Computed values

| formula | symmetry | theory | calculated DD-RSH-CAM minimum direct gap minus fundamental gap [eV] |
|---|---|---|---|
| AlPO4 | Imma, No. 74 | DD-RSH-CAM | 0.00 |
| Sc3In3N2O2F20 | P1, No. 1 | DD-RSH-CAM with spin-orbit coupling | 0.06 |